First-principles data

crystal  symmetry  system  theory  remark  result
SnHfS3O  Cm  +2.4% uniaxial strain along [010]  r2SCAN meta-GGA  -  mean electron effective mass 0.42 m_e
Ni5Pd4Fe2Mn  Pmm2  +2.4% biaxial strain in the (100) plane  DFT (PBEsol)  -  density of states within about 0.4 eV of the Fermi level 0.792 states/eV per atom; spin polarisation near the Fermi level -43.51 %; largest spin moment on one atom 3.694 μB; energy relative to the unstrained cell 10.25 meV/atom; mean in-plane stress, positive in tension 5.237 GPa
InMo2Zr2Te8  Imm2  +1% biaxial strain in the (001) plane, other dimensions held  DFT (PBE)  -  net magnetic moment 0.1 μB/atom
SnIn  Cmme  -1.5% biaxial strain in the (100) plane  DFT (PBE)  doubtful  energy relative to the unstrained cell 0.951 meV/atom
hcp osmium  -  +3% biaxial strain in the (11-20) plane, other dimensions held  DFT (PBE)  -  mean distance to the nearest neighbour 2.753 Å; shortest distance from Os to its first shell of neighbours 2.753 Å; longest distance from Os to its first shell of neighbours 2.816 Å
TaWS4  -  sheet  DFT (PBEsol)  -  work function 5.9 eV
SnGe2O6  C222  -  DFT (PBEsol)  -  volume 18 Å³/atom
PbSi2Ge3  I-4m2  -  DFT (PBEsol)  without LO-TO splitting  highest zone-center phonon frequency 368 cm-1